crystal & functional & result \\
\hline
cubic ScAl$_3$(100) on cubic NaCl(100) & r2SCAN+rVV10 & shortest distance across the interface 2.74 Å; interface dipole barrier 1.75 eV \\
P63/mmc Ti3Al(0001) on R-3m B6P(0001) & r2SCAN+rVV10 & shortest distance across the interface 2.31 Å; interface dipole barrier -0.582 eV \\
cubic FeNi$_3$(111) on rhombohedral Cr$_2$O$_3$(0001) & r2SCAN+rVV10 & shortest distance across the interface 2.19 Å; interface dipole barrier 1.62 eV \\
P63/mmc Lu(0001) on Fm-3m HfB12(111) & r2SCAN+rVV10 & shortest distance across the interface 2.33 Å \\